Simulation summary

When Sc substituting for Zr (6-fold site) in Zr10FeSb5 in C2 (1 in 20) is calculated with optPBE-vdW, the electronic DOS in a window of about ±0.4 eV centered on the Fermi energy is 0.853 states/eV per atom, the spin polarization ratio near the Fermi energy is 0.90 % and the maximum local spin moment is 1.518 μB.
When Ta<sub>2</sub>Hf<sub>3</sub>Ge<sub>3</sub> in No. 193 is calculated with r2SCAN+D3(BJ)-ATM, the electronic DOS in a window of about ±0.4 eV centered on the Fermi energy is 0.505 states/eV per atom.
We ran GGA-PBEsol on MoHfO<sub>4</sub> in No. 141 (remark: doubtful) and found that its harmonic mean of the directional hole effective masses is 1.943 m₀.
We ran HSE06 hybrid DFT on CrTi<sub>5</sub>N<sub>6</sub> in No. 12 (remark: not the ground state) and found that its magnetization M is 0.24 μB per atom.
We ran GAM on Pd<sub>2</sub>ZrSi<sub>2</sub> in No. 36 and found that its electronic DOS in a window of about ±0.2 eV centered on the Fermi energy is 0.391 states/eV per atom.
When a (0001) surface slab of Fe (roughly 8 angstroms thick) is calculated with r2SCAN meta-GGA (remark: doubtful), the vacuum work function is 5.22 eV.
When HgAlGaSe2Te2 in C2 is calculated with GGA-PBEsol, the computed band gap is 1.02 eV.
We ran TM on Y2RhSn in P21/m (remark: doubtful: it includes the strain energy of another functional's geometry) and found that its formation energy from the elements is -0.80 eV/atom.
We ran rVV10 on Pt substituting for Mo in 2H-MoSe2 in P63/mmc (1 in 8) and found that its computed E<sub>LUMO</sub> − E<sub>HOMO</sub> is 0.143 eV.
We ran PET-OMAD-S (machine-learned potential) on a neutral nitrogen vacancy (V<sub>N</sub>) (next to 1 Hf and 5 Zr) in Zr<sub>3</sub>Hf<sub>2</sub>N<sub>5</sub> in No. 139 (50-site supercell, all Δμ = 0 relative to the elemental phases) and found that its defect formation energy is 3.13 eV.
When ZrSnO4 in I-4m2 is calculated with r2SCAN meta-GGA, the computed band gap is 3.92 eV.
We ran HSE06 hybrid DFT on Zn<sub>4</sub>Pd<sub>5</sub>Pt<sub>4</sub>(110) in No. 87 (6.8-Å-thick slab) and found that its electronic DOS in a window of about ±0.2 eV centered on the Fermi energy is 0.365 states/eV per atom.
When AuCs<sub>2</sub>H<sub>5</sub>(100) in No. 107 (15.5-Å-thick slab) is calculated with HSEsol (remark: doubtful: it includes the strain energy of another functional's geometry), the γ<sub>surf</sub> is 0.15 J m⁻².
We ran GGA-PBEsol on a zinc-on-gallium substitution (Zn<sub>Ga</sub>) in Ga<sub>2</sub>CuPt<sub>4</sub>La in No. 166 (1-in-8 replacement) and found that its substitutional energy is 0.56 eV.
When SnPtNi in No. 11 is calculated with r2SCAN meta-GGA, the electronic DOS in a window of about ±0.4 eV centered on the Fermi energy is 0.553 states/eV per atom.
When a two-dimensional structure of Sn<sub>2</sub>CdI<sub>6</sub> in No. 12 (1-layer) is calculated with HSE06+D3, the computed band gap is 2.68 eV.
When a cadmium-on-silver substitution (Cd<sub>Ag</sub>) in AgNCO in No. 148 (dopant: Cd, 8.33%) is calculated with TASK, the total magnetic moment per cell is 0.995 μB and the maximum local spin moment is 0.307 μB.
When a lithium-on-silicon substitution (Li<sub>Si</sub>) in 3C-SiC in No. 216 (1-in-27 replacement) is calculated with r2SCAN meta-GGA, the maximum local spin moment is 0.372 μB.
When AlInTi<sub>2</sub> in No. 123 is calculated with r2SCAN meta-GGA, the electronic DOS in a window of about ±0.4 eV centered on the Fermi energy is 0.750 states/eV per atom.
We ran r2SCAN+D3(BJ) on an iodine-on-tellurium substitution (I<sub>Te</sub>) (next to 2 Hf and 1 Zr) in ZrHf<sub>3</sub>S<sub>5</sub>Te<sub>3</sub> in No. 6 (1-in-6 replacement) and found that its substitutional energy is -0.28 eV.
When Ga<sub>2</sub>CaAsPO<sub>7</sub> in No. 146 is calculated with HSE06 hybrid DFT, the computed band gap is 4.95 eV.
We ran r2SCAN+D3(BJ)-ATM on a tin-on-bismuth substitution (Sn<sub>Bi</sub>) (site 2 of 2) in ZrBi<sub>2</sub>SrO<sub>6</sub> in No. 146 (1-in-8 replacement) and found that its substitutional energy is 0.41 eV.
We ran HSE03+SOC on BiZrY(100) in No. 139 (6.4-Å-thick slab) and found that its computed band gap is 0.00 eV.
When BiMg<sub>5</sub>Ga<sub>2</sub> in No. 139 is calculated with AM05 (remark: doubtful: it includes the strain energy of another functional's geometry), the formation energy from the elements is -0.09 eV/atom.
We ran HSE06 hybrid DFT on Sr<sub>2</sub>ZnNBi(010) in No. 11 (8.4-Å-thick slab) and found that its E<sub>vac</sub> − E<sub>VBM</sub> is 3.80 eV.
We ran GGA-PBEsol on Fe5Co in P4/mmm and found that its spin polarization ratio near the Fermi energy is 11.89 % and its maximum local spin moment is 2.591 μB.
We ran r2SCAN+D3(BJ) on N<sub>2</sub>SI<sub>2</sub> in No. 14 (remark: doubtful) and found that its harmonic mean of the directional hole effective masses is 1.236 m₀.
When Te substituting for Br (next to 2 K, 3 Rb and 1 Tl) in Rb2KTlBr4 in P2/m (1 in 16) is calculated with MACE-MPA-0 (machine-learned potential), the substitutional energy is 2.70 eV.
We ran GGA-PBEsol on MoNb<sub>2</sub>ZrN<sub>4</sub>(11-20) in No. 156 (4.5-Å-thick slab) and found that its γ<sub>surf</sub> is 2.40 J m⁻².
We ran SevenNet-0 (machine-learned potential) on Lu substituting for Y in YCu2O4 in I41/a (1 in 4) and found that its substitutional energy is -0.19 eV.
When GaHg<sub>2</sub>CuTe<sub>2</sub>S<sub>2</sub> in No. 5 is calculated with r2SCAN meta-GGA, the cell volume per atom is 26.4 Å³ per atom.
We ran HSE06 hybrid DFT on CuGdO<sub>2</sub>(11-20) in No. 166 (3.6-Å-thick slab) and found that its EA is 1.73 eV.